Simulation summary

Sn₂CdSeTe₂ (P3m1, no. 156), Se-site P, 1 in 4; PBEsol (remark: doubtful); density of electronic states g(E) within roughly 0.4 eV on either side of the Fermi level 0.278 states/eV per atom
TiTa2Nb3N6 (P3m1), Cl substituting for N (site 5 of 6), 4.17% Cl; r²SCAN; density of electronic states g(E) within roughly 0.4 eV on either side of the Fermi level 0.214 states/eV per atom
Fe₂Co₂PtNi₇ (Pmm2, no. 25), Ni-site Cu (site 4 of 7), 14.3% Cu; AM05; density of electronic states g(E) within roughly 0.4 eV on either side of the Fermi level 1.039 states/eV per atom; spin polarization P close to the Fermi level -56.54 %; cell spin magnetic moment 12.82 μ_B; largest on-site spin moment 2.842 μ_B
Ti₄GaAlC₂ (P6̄m2, no. 187), neutral vacancy on the Ga sublattice, 32-atom cell; PW91; density of electronic states g(E) within roughly 0.4 eV on either side of the Fermi level 0.486 states/eV per atom
Zr₃Ta₃Al₂C₄ (P3̄m1, no. 164), C-site N (site 2 of 2), 25% N; r²SCAN; density of electronic states g(E) within roughly 0.4 eV on either side of the Fermi level 0.318 states/eV per atom
Zr₃C₂ (R3̄c, no. 167), C-site N, 6.25% N; PBEsol; density of electronic states g(E) within roughly 0.4 eV on either side of the Fermi level 0.609 states/eV per atom
Zr₃VC₄ (Pm3̄m, no. 221), vanadium-site Ti, 1 in 4; PBEsol; density of electronic states g(E) within roughly 0.4 eV on either side of the Fermi level 0.301 states/eV per atom
CoAuSi₂ (Pmn2₁, no. 31); PBE; density of electronic states g(E) within roughly 0.4 eV on either side of the Fermi level 0.372 states/eV per atom
Ti3Zn3N (Fd-3m), neutral Ti vacancy, 28-atom cell; PBE; density of electronic states g(E) within roughly 0.4 eV on either side of the Fermi level 0.660 states/eV per atom
Hf₄CN₃ (R3̄m, no. 166), N-site B (site 1 of 2), 8.33% B; PBE (remark: doubtful: the k-mesh, or the interpolation on it, may be too coarse); density of electronic states g(E) within roughly 0.4 eV on either side of the Fermi level 0.254 states/eV per atom
Re₃MoO₁₂ (P4/mmm, no. 123), neutral Mo antisite on the Re site (site 2 of 2), 32-atom cell; r²SCAN+rVV10; density of electronic states g(E) within roughly 0.4 eV on either side of the Fermi level 0.185 states/eV per atom
W₂MoSi₆ (Fmmm, no. 69), neutral vacancy on the Si sublattice (next to 1 Mo, 5 Si and 4 W), 27-atom cell; PBE; density of electronic states g(E) within roughly 0.4 eV on either side of the Fermi level 0.353 states/eV per atom
TaNb2Co3 (P4/mmm), Zr substituting for Nb, 1 in 8; r²SCAN; density of electronic states g(E) within roughly 0.4 eV on either side of the Fermi level 0.473 states/eV per atom; spin polarization P close to the Fermi level 45.74 %; cell spin magnetic moment 21.78 μ_B; largest on-site spin moment 1.691 μ_B
VTaNbC3 (P3m1); r²SCAN+rVV10; density of electronic states g(E) within roughly 0.4 eV on either side of the Fermi level 0.422 states/eV per atom
YTaC₂ (R3̄m, no. 166), C-site N, 1 in 14; PBE; density of electronic states g(E) within roughly 0.4 eV on either side of the Fermi level 0.171 states/eV per atom
CSi₇ (P4̄m2, no. 115), neutral Si antisite on the C site, 32-atom cell; r²SCAN; density of electronic states g(E) within roughly 0.4 eV on either side of the Fermi level 0.044 states/eV per atom
FeAl₂B₆ (R3̄m, no. 166), Al-site Ge, 25% Ge; PBE; density of electronic states g(E) within roughly 0.4 eV on either side of the Fermi level 0.245 states/eV per atom; spin polarization P close to the Fermi level 16.43 %; cell spin magnetic moment 2.977 μ_B; largest on-site spin moment 1.768 μ_B
Sn₂S₂SeTe (P3m1, no. 156), Sn-site Bi (next to 3 Se and 3 Te), under -0.75% of biaxial strain in the (0001) plane (on the ordered crystal's own axes), 25% Bi; LDA; density of electronic states g(E) within roughly 0.4 eV on either side of the Fermi level 0.321 states/eV per atom
VWCo₂Si₂ (Pmc2₁, no. 26); r²SCAN+SOC; density of electronic states g(E) within roughly 0.4 eV on either side of the Fermi level 0.604 states/eV per atom
Ti₅Sn₃ (P6₃/mcm, no. 193), neutral vacancy on the Sn sublattice, 32-atom cell; PBEsol; density of electronic states g(E) within roughly 0.4 eV on either side of the Fermi level 1.043 states/eV per atom
Sn₃Ge₅ (P4̄3m, no. 215); optB88-vdW; density of electronic states g(E) within roughly 0.4 eV on either side of the Fermi level 0.069 states/eV per atom
ThCoSn (P6̄2m, no. 189), Sn-site In, 1 in 9; PBEsol; density of electronic states g(E) within roughly 0.4 eV on either side of the Fermi level 0.524 states/eV per atom
Pt₂SSe₃ (P3m1, no. 156), Se-site I (site 3 of 3), 16.7% I; PBE+rVV10L; density of electronic states g(E) within roughly 0.4 eV on either side of the Fermi level 0.355 states/eV per atom
WRuSi (P31m), Ge substituting for Si (3-fold site), 1 in 9; PBE (remark: doubtful: the average over energy may be far from the value at the Fermi level itself, and can even change the other way); density of electronic states g(E) within roughly 0.4 eV on either side of the Fermi level 0.876 states/eV per atom